First-principles data

threefold-coordinated Ge atom with one dangling bond and three Ge neighbours, near the interface between Al₂O₃ and Ge(001), 0.7 Å into the Ge from interface 1, the upper (001) face of Ge against Al2O3, total charge 0, reaction: Ge-H → bare Ge + H in a nearby bond | hybrid DFT (HSE06) (remark: one path at one site in one model; the bonds that change differ from those named; may include a change elsewhere in the stack; more than one step, with one saddle converged; not checked against measurements) | forward activation energy: 1.24 eV | reverse activation energy: 0.38 eV
Si DB backed by three C atoms near the interface of SiO₂ with the polar faces of 4H-SiC, interface model 2, 0.7 Å into the 4H-SiC from interface 1, the Si face, (0001), of 4H-SiC against SiO2, total charge 0, reaction: Si• + H2 → Si-H + H | r²SCAN+rVV10 (remark: one path at one site in one model; the same calculation in HSE06 missed its lab check) | forward activation energy: 0.57 eV
Si(001) surface covered with SiO₂, Si dangling bond (backed by three Si, a model of the Pb1 centre) near the interface, 0.6 Å into the Si from interface 2, total charge 0, reaction: Si-H → bare Si + H in a nearby bond | HISS (remark: one path at one site in one model; the same calculation in HSE06 missed its lab check) | forward activation energy: 2.91 eV | reverse activation energy: 0.78 eV | energy difference between final and initial states, E_f − E_i: 2.13 eV
a Ge dangling bond (backed by two Ge and one O) near the interface of GeO2 on Ge(001), 0.9 Å into the Ge from interface 1, total charge 0, reaction: Ge-H → bare Ge + H on a nearby anion | hybrid DFT (HSE06) (remark: one path at one site in one model; not checked against measurements) | forward activation energy: 0.83 eV | reverse activation energy: 0.08 eV | energy difference between final and initial states, E_f − E_i: 0.75 eV
missing O atom near the interface of amorphous Al₂O₃ with amorphous InGa₃Zn₂O₈, 1.7 Å into the amorphous InGa3Zn2O8 from interface 2, total charge +1, reaction: H in the O vacancy → the vacancy + H on a nearby anion | hybrid DFT (HSE06) (remark: one path at one site in one model; an end point may not be fully relaxed; not checked against measurements) | forward activation energy: 1.75 eV
regular Si-O bond near the interface of HfO2/SiO2 on Si0.75Ge0.25(001) strained to Si, 0.5 Å into the amorphous SiO2 from interface 1, the upper (001) face of Si0.75Ge0.25 against SiO2, total charge 0, reaction: Si-O + H2 → Si-H + H-O | DFT (r2SCAN) (remark: one path at one site in one model; may include a change elsewhere in the stack; the reactants have a lower arrangement; not checked against measurements) | forward activation energy: 1.94 eV | energy difference between final and initial states, E_f − E_i: 1.04 eV
an O vacancy near the interface of amorphous SiO2 on amorphous InGaZnO4 (model 2), 2.1 Å into the amorphous InGaZnO4 from interface 2, total charge +1, reaction: H in the O vacancy → the vacancy + H on a nearby anion | DFT (r2SCAN) (remark: one path at one site in one model; an end point may not be fully relaxed; may include a change elsewhere in the stack; the reactants have a lower arrangement; not checked against measurements) | forward activation energy: 1.02 eV
dangling-bond center As2O≡In• near the interface between HfO₂ and an In-terminated InAs(001) substrate, 0.3 Å into the InAs from interface 1, the upper cation-terminated (001) face of InAs against HfO2, total charge 0, reaction: In• + HF → In-F + H | r²SCAN+rVV10 (remark: one path at one site in one model; the released atom ends up bonded, not free; not checked against measurements) | forward activation energy: 0.41 eV | reverse activation energy: 0.79 eV | energy difference between final and initial states, E_f − E_i: -0.38 eV
an O vacancy near the interface of HfO2/SiO2 on Si(001), 4.5 Å into the amorphous HfO2 from interface 2, the first interface of SiO2 with HfO2, total charge +1, reaction: H in the O vacancy → the vacancy + H on a nearby anion | DFT (r2SCAN) (remark: one path at one site in one model; not checked against measurements) | forward activation energy: 1.99 eV | reverse activation energy: 0.53 eV | energy difference between final and initial states, E_f − E_i: 1.46 eV
regular Si-O bond near the a-La₂O₃/a-SiO₂ interface, 2.7 Å into the amorphous SiO2 from interface 1, total charge 0, reaction: Si-O + a free H atom → Si• + H-O | hybrid DFT (HSE06) (remark: one path at one site in one model; an end point may not be fully relaxed; may include a change elsewhere in the stack; more than one step, with one saddle converged; not checked against measurements) | forward activation energy: 0.06 eV
a regular Si-O bond near the interface of monoclinic HfO2(001) on amorphous SiO2, 0.6 Å into the amorphous SiO2 from interface 1, total charge 0, reaction: Si-O + H2O → Si-OH + H-O | RPBE (remark: one path at one site in one model; the bonds that change differ from those named; not checked against measurements) | forward activation energy: 1.63 eV | reverse activation energy: 1.59 eV | energy difference between final and initial states, E_f − E_i: 0.04 eV
regular Hf-O bond near the a-HfO₂/a-InGaZn₄O₇ interface, 0.9 Å into the amorphous HfO2 from interface 1, total charge 0, reaction: Hf-O + H2 → Hf-H + H-O | HISS (remark: one path at one site in one model; the reactants have a lower arrangement; not checked against measurements) | forward activation energy: 0.25 eV | energy difference between final and initial states, E_f − E_i: -0.77 eV
near-interface N dangling bond back-bonded to three Ga atoms in Al₂SiO₅/GaN(0001), 1.1 Å into the GaN from interface 2, the N face, (000-1), of GaN against Al2SiO5, total charge +1, reaction: among the atoms of N-H + H on an anion, a step that breaks N-H, Al-O, O-H, O-Al, Al-O and Al-O and forms N-H, Al-O, O-Al, Al-O, O-Al and O-H | HISS (remark: one path at one site in one model; a more direct path may be much lower; an end point may not be fully relaxed; more than one step, with one saddle converged; the path dips below its start; not checked against measurements) | forward activation energy: 0.68 eV
threefold-coordinated Si atom with one dangling bond and three Si neighbours, near the interface between HfO₂ and Si(001), 0.6 Å into the Si from interface 1, the upper (001) face of Si against HfO2, total charge 0, reaction: among the atoms of Si• + HF, a step that breaks Si-Si, Hf-F and O-H and forms Si-F, Si-H and O-Hf | r²SCAN+rVV10 (remark: one path at one site in one model; a more direct path may be much lower; an end point may not be fully relaxed; more than one step, with one saddle converged; not checked against measurements) | forward activation energy: 1.41 eV
Si dangling-bond defect (nearest neighbors: two O, one Si) near the Si₀.₇₅Ge₀.₂₅(110)/SiO₂ interface with the Si₀.₇₅Ge₀.₂₅ epitaxially strained to Si, 1.4 Å into the amorphous SiO2 from interface 1, total charge 0, reaction: Si-H + H′2 → Si-H′ + HH′ | r²SCAN+rVV10 (remark: one path at one site in one model; the same calculation in HSE06 missed its lab check) | forward activation energy: 1.93 eV | reverse activation energy: 2.36 eV | energy difference between final and initial states, E_f − E_i: -0.43 eV
N-Ga3 dangling bond near the polar GaN/Si₃N₄ interfaces, 0.9 Å into the GaN from interface 2, the N face, (000-1), of GaN against Si3N4, total charge 0, reaction: N-H → bare N + H on a nearby anion | DFT (r2SCAN) (remark: one path at one site in one model; not checked against measurements) | forward activation energy: 0.45 eV | reverse activation energy: 0.32 eV | energy difference between final and initial states, E_f − E_i: 0.13 eV
a Ga dangling bond (backed by three N) near the interface of Si3N4 on the polar faces of Al0.25Ga0.75N, 0.6 Å into the Al0.25Ga0.75N from interface 1, the metal face, (0001), of Al0.25Ga0.75N against Si3N4, total charge 0, reaction: Ga-H + H′2 → Ga-H′ + HH′ | RPBE (remark: one path at one site in one model; the bonds that change differ from those named; not checked against measurements) | forward activation energy: 1.04 eV | reverse activation energy: 1.04 eV | energy difference between final and initial states, E_f − E_i: 0.00 eV
Si dangling bond with one Ge, one O and one Si neighbour near the interface of HfO₂/SiO₂ on (001)-oriented Si₀.₅Ge₀.₅ strained to Si, 0.4 Å into the Si0.5Ge0.5 from interface 4, the lower (001) face of Si0.5Ge0.5 against SiO2, total charge 0, reaction: Si-H → bare Si + H in a nearby bond | HISS (remark: one path at one site in one model; the bonds that change differ from those named; the same calculation in HSE06 missed its lab check) | forward activation energy: 3.12 eV | reverse activation energy: 1.10 eV | energy difference between final and initial states, E_f − E_i: 2.02 eV
a Si dangling bond (backed by three Si) near the interface of Al2O3 on Si(001), 0.9 Å into the Si from interface 1, the upper (001) face of Si against Al2O3, total charge 0, reaction: Si-H → H in one of that atom's back bonds | HISS (remark: one path at one site in one model; the same calculation in HSE06 missed its lab check) | forward activation energy: 1.95 eV | reverse activation energy: 0.93 eV | energy difference between final and initial states, E_f − E_i: 1.02 eV
O-vacancy defect near the interface between Si₄O₅N₂ and Si(001), 0.3 Å into the amorphous Si4O5N2 from interface 1, total charge 0, reaction: Si-Si + H2 → Si-H + H-Si | r²SCAN+rVV10 (remark: one path at one site in one model; not checked against measurements) | forward activation energy: 1.40 eV | reverse activation energy: 2.18 eV | energy difference between final and initial states, E_f − E_i: -0.78 eV
Ga DB (As_2O back-bonded) near Al₂O₃/GaAs(001) with Ga termination, 0.8 Å into the GaAs from interface 1, the upper cation-terminated (001) face of GaAs against Al2O3, total charge -1, reaction: Ga-H + H in a bond of the channel → bare Ga + H2 | HISS (remark: one path at one site in one model; the H2 is bound to the site; an end point may not be fully relaxed; the path dips below its start; not checked against measurements) | forward activation energy: 0.99 eV | energy difference between final and initial states, E_f − E_i: 0.86 eV
host O atom near the interface of a-Al₂O₃ on a-InGaZn₄O₇, 6.4 Å into the amorphous InGaZn4O7 from interface 1, total charge +1, reaction: O-H → H on another O, sought towards the channel's middle | DFT (r2SCAN) (remark: one path at one site in one model; not checked against measurements) | forward activation energy: 0.55 eV
near-interface Ge dangling bond with two Si and one Ge back-bonds at SiO₂ on strain-relaxed Si₀.₂₅Ge₀.₇₅(001), 0.9 Å into the Si0.25Ge0.75 from interface 1, total charge 0, reaction: Ge• + H2 → Ge-H + H | LC-ωPBE (remark: one path at one site in one model; the released atom ends up bonded, not free; the same calculation in HSE06 missed its lab check) | forward activation energy: 1.09 eV
O dangling bond (backed by two Hf) near the interface of amorphous HfO₂ on monolayer WS₂, 1.1 Å into the amorphous HfO2 from interface 2, total charge 0, reaction: O-H + H′2 → O-H′ + HH′ | HISS (remark: one path at one site in one model; not checked against measurements) | forward activation energy: 3.05 eV | reverse activation energy: 3.06 eV | energy difference between final and initial states, E_f − E_i: 0.00 eV
N vacancy near the interface of SiO₂ on the polar faces of Al₀.₂₅Ga₀.₇₅N, 1.3 Å into the Al0.25Ga0.75N from interface 1, the metal face, (0001), of Al0.25Ga0.75N against SiO2, total charge +1, reaction: the N vacancy + H2 → 2 H on its cations | HISS (remark: one path at one site in one model; not checked against measurements) | forward activation energy: 1.23 eV | reverse activation energy: 1.87 eV | energy difference between final and initial states, E_f − E_i: -0.64 eV
a regular Ga-O bond near the interface of amorphous HfO2 on amorphous InGa3Zn2O8, 2.2 Å into the amorphous InGa3Zn2O8 from interface 1, total charge 0, reaction: Ga-O + NH3 → Ga-NH2 + H-O | HISS (remark: one path at one site in one model; an end point may not be fully relaxed; more than one step, with one saddle converged; not checked against measurements) | forward activation energy: 1.21 eV
threefold-coordinated Ge atom with one dangling bond and three Ge neighbours, near the interface between SiO₂ and Ge(001), 0.7 Å into the Ge from interface 1, total charge 0, reaction: Ge• + H2 → Ge-H + H | hybrid DFT (HSE06) (remark: one path at one site in one model; not checked against measurements) | forward activation energy: 1.55 eV | reverse activation energy: 0.10 eV | energy difference between final and initial states, E_f − E_i: 1.44 eV
regular B-N bond near the interface of h-BN on monolayer MoS2, 1.8 Å into the h-BN from interface 1, total charge 0, reaction: among the atoms of B-N + H2, a step that breaks H-H and forms B-H and N-H | HISS (remark: one path at one site in one model; a more direct path may be much lower; an end point may not be fully relaxed; may include a change elsewhere in the stack; not checked against measurements) | forward activation energy: 1.84 eV | reverse activation energy: 0.60 eV
missing O atom near the interface of amorphous HfO₂ with amorphous InGaZnO₄, 2.0 Å into the amorphous InGaZnO4 from interface 2, total charge +1, reaction: H in the O vacancy → the vacancy + H on a nearby anion | DFT (r2SCAN) (remark: one path at one site in one model; the reactants have a lower arrangement; not checked against measurements) | forward activation energy: 1.16 eV | energy difference between final and initial states, E_f − E_i: -0.40 eV
a regular Hf-O bond near the interface of amorphous HfO2 on amorphous Al2O3, 1.3 Å into the amorphous HfO2 from interface 1, total charge 0, reaction: Hf-O + H2 → Hf-H + H-O | hybrid DFT (HSE06) (remark: one path at one site in one model; the bonds that change differ from those named; not checked against measurements) | forward activation energy: 0.13 eV | reverse activation energy: 0.87 eV | energy difference between final and initial states, E_f − E_i: -0.75 eV
a Ga dangling bond (backed by three N) near the interface of SiO2 on the polar faces of GaN, 0.7 Å into the GaN from interface 1, the Ga face, (0001), of GaN against SiO2, total charge 0, reaction: Ga-H → bare Ga + H on a nearby anion | RPBE (remark: one path at one site in one model; not checked against measurements) | forward activation energy: 1.45 eV
near-interface N dangling bond back-bonded to two Si for Si₃N₄ on Si(001), 0.1 Å into the amorphous Si3N4 from interface 1, total charge 0, reaction: N• + H2 → N-H + H | RPBE (remark: one path at one site in one model; the released atom ends up bonded, not free; a carrier stays in the bands, so the reacting atoms have another charge; not checked against measurements) | forward activation energy: 0.52 eV | reverse activation energy: 1.23 eV | energy difference between final and initial states, E_f − E_i: -0.71 eV